When a pair of neutral V and Au atoms in vacuum (energetically lowest electronic state obtained) is calculated with scalar-relativistic r2SCAN, the energy of the highest occupied orbital at an internuclear distance of 0.3 Å is -5.67 eV, the energy of the highest occupied orbital at an internuclear distance of 0.35 Å is -5.55 eV, the energy of the highest occupied orbital at an internuclear distance of 0.4 Å is -3.51 eV, the energy of the highest occupied orbital at an internuclear distance of 0.45 Å is -3.37 eV, the energy of the highest occupied orbital at an internuclear distance of 0.5 Å is -3.40 eV and the energy of the highest occupied orbital at an internuclear distance of 0.6 Å is -3.99 eV.